Computed values

rearranged form of bare C54-TiSi2(001), after adsorbing 5.1 Cl per nm², periodic surface cell, 1.57 nm² in area by r2SCAN+rVV10 (remark: a rebuilt layer, which a real surface needn't reach) -> total number of ruptured back bonds in the cell 15
clean Ag(100) surface after uptake of 3.0 Cl atoms/nm², periodic surface cell, 1.33 nm² in area by r2SCAN+rVV10 -> total number of ruptured back bonds in the cell 0.0
clean Al(111) surface after uptake of 1.2 F atoms/nm², periodic surface cell, 0.83 nm² in area by r2SCAN+rVV10 -> total number of ruptured back bonds in the cell 0.0
initially bare Si0.5Ge0.5(100), with buckled dimers (p(2×2)), after adsorbing 9.8 F per nm², periodic surface cell, 1.23 nm² in area by r2SCAN+rVV10 (remark: a rebuilt layer, which a real surface needn't reach; one random arrangement of the alloy) -> total number of ruptured back bonds in the cell 12
chlorine-modified β-Si3N4(10-10), obtained from the clean surface by replacing 1.5 N/nm² with 3 Cl apiece, periodic surface cell, 1.32 nm² in area by r2SCAN+rVV10 (remark: a rebuilt layer, which a real surface needn't reach) -> total number of ruptured back bonds in the cell 3
surface of amorphous HfO2, initially clean, with HBr adsorbed at an areal density of 10.0 nm⁻², periodic surface cell, 1.20 nm² in area by r2SCAN+rVV10 (remark: a rebuilt layer, which a real surface needn't reach; one patch of a glass that a learned potential made) -> total number of ruptured back bonds in the cell 11
Si(100)-(2×1):H (one H on each dimer atom) after adsorbing 1.7 HF per nm², periodic surface cell, 1.18 nm² in area by r2SCAN+rVV10 (remark: a rebuilt layer, which a real surface needn't reach) -> total number of ruptured back bonds in the cell 2
amorphous InGaZnO4 slab with 6.9 H adatoms per nm² on its originally bare surface, periodic surface cell, 1.16 nm² in area by r2SCAN+rVV10 (remark: a rebuilt layer, which a real surface needn't reach; one patch of a glass that a learned potential made) -> total number of ruptured back bonds in the cell 8
(0001) surface of 4H-polytype SiC after F displaces 1.0 OH per nm² from an adlayer of one OH on each top Si, periodic surface cell, 0.98 nm² in area by r2SCAN+rVV10 (remark: on the hexagonally stacked one of this polytype's two terraces; the starting surface has a lower form) -> total number of ruptured back bonds in the cell 0.0
initially pristine α-Al2O3(0001) with HF adsorbed at 5.1 nm⁻², periodic surface cell, 1.37 nm² in area by r2SCAN+rVV10 (remark: a rebuilt layer, which a real surface needn't reach) -> total number of ruptured back bonds in the cell 4
(0001) surface of AlN, three quarters of its topmost aluminum atoms capped by NH2 and the remainder by NH3, after exchanging 6.0 NH2 per square nanometer for fluorine, periodic surface cell, 1.00 nm² in area by r2SCAN+rVV10 (remark: the polar slab has an unscreened field) -> total number of ruptured back bonds in the cell 0.0
a rearranged form of bare β-Ga2O3(010), after replacing 5.1 O per nm² by 2 Cl each, 1.37 nm² cell by r2SCAN+rVV10 (remark: a rebuilt layer, which a real surface needn't reach) -> total number of ruptured back bonds in the cell 4
initially bare TiN(100), after replacing 2.8 N per nm² by 2 O each, 0.71 nm² cell by r2SCAN+rVV10 (remark: a rebuilt layer, which a real surface needn't reach) -> total number of ruptured back bonds in the cell 2
InP(110) slab, initially bare, with H surface coverage of 5.4 atoms per square nanometre, periodic surface cell, 1.47 nm² in area by r2SCAN+rVV10 -> total number of ruptured back bonds in the cell 0.0
RuAl(110) slab, initially bare, with H surface coverage of 12.0 atoms per square nanometre, periodic surface cell, 1.00 nm² in area by r2SCAN+rVV10 (remark: r2SCAN+rVV10's magnetism here may be an artefact) -> total number of ruptured back bonds in the cell 0.0
fluorinated MgO (111) facet (13.1 bridging F/nm² before exchange) that has lost 4.4 O/nm² and gained 2 F for every O lost, periodic surface cell, 0.92 nm² in area by r2SCAN+rVV10 (remark: a rebuilt layer, which a real surface needn't reach) -> total number of ruptured back bonds in the cell 4
clean W(110) surface after uptake of 14.2 O atoms/nm², periodic surface cell, 0.85 nm² in area by r2SCAN+rVV10 -> total number of ruptured back bonds in the cell 0.0
O-adsorbed Ge(100) (θ = 9.4 O/nm², clean starting surface: p(2×2), buckled dimers), periodic surface cell, 1.28 nm² in area by r2SCAN+rVV10 (remark: a rebuilt layer, which a real surface needn't reach) -> total number of ruptured back bonds in the cell 13
initially bare Mo(100), after adsorbing 7.6 F per nm², 0.79 nm² cell by r2SCAN+rVV10 (remark: r2SCAN+rVV10's magnetism here may be an artefact) -> total number of ruptured back bonds in the cell 0.0
bixbyite In2O3(111) with 3.4 bridging OH nm⁻², after F substitution of 0.6 OH nm⁻², periodic surface cell, 1.78 nm² in area by r2SCAN+rVV10 -> total number of ruptured back bonds in the cell 0.0
clean Ru(0001) surface after uptake of 23.8 O atoms/nm², periodic surface cell, 0.76 nm² in area by r2SCAN+rVV10 (remark: a rebuilt layer, which a real surface needn't reach; r2SCAN+rVV10's magnetism here may be an artefact) -> total number of ruptured back bonds in the cell 30
MoS2 monolayer with F on 2.9 S sites per nm², periodic surface cell, 1.40 nm² in area by r2SCAN+rVV10 -> total number of ruptured back bonds in the cell 0.0
initially bare Cu(110), after adsorbing 2.8 Cl per nm², 0.72 nm² cell by r2SCAN+rVV10 -> total number of ruptured back bonds in the cell 0.0
initially bare RuO2(110), after replacing 7.7 O per nm² by 2 Cl each, 1.18 nm² cell by r2SCAN+rVV10 (remark: a rebuilt layer, which a real surface needn't reach; its electronic state is in doubt) -> total number of ruptured back bonds in the cell 3